Calculations on a (101̄0)-oriented Hf₆AlAs₂ surface in P6̄2m (6.3 Å film) with TM yield a N(E) within ~0.2 eV of E_F of 1.171 states/eV per atom.
With r2SCAN+rVV10, we obtain for the (11-20) surface of Sc4PtNi2Au in R-3m (9.1 Å film) a N(E) within ~0.2 eV of E_F of 0.687 states/eV per atom.
With HSEsol, we obtain for Ni₃Ge₂ in Pmma a N(E) within ~0.2 eV of E_F of 0.369 states/eV per atom.
With GGA-PBEsol, we obtain for the (110) surface of NiCuAl in I4mm (4.1 Å film) a N(E) within ~0.2 eV of E_F of 0.544 states/eV per atom.
With HSEsol, we obtain for a (112̄0)-oriented CoAuIn surface in P3m1 (8.9 Å film) a N(E) within ~0.2 eV of E_F of 0.289 states/eV per atom, a near-E_F spin polarization of -0.61 % and a maximum site-projected spin moment of 2.014 μ_B.
Calculations on a (1 1 0)-oriented Ti₂TaGe surface in P4/mmm (4.7 Å film) with GGA-PBEsol yield a N(E) within ~0.2 eV of E_F of 1.530 states/eV per atom.
Calculations on a (1 1 0)-oriented ZrTiNbN₃ surface in I4mm (6.6 Å film) with WC yield a N(E) within ~0.2 eV of E_F of 0.424 states/eV per atom.
Calculations on the (010) surface of Sr2ZnGeN in P21/m (5.6 Å film) with GGA-PBEsol yield a N(E) within ~0.2 eV of E_F of 0.283 states/eV per atom.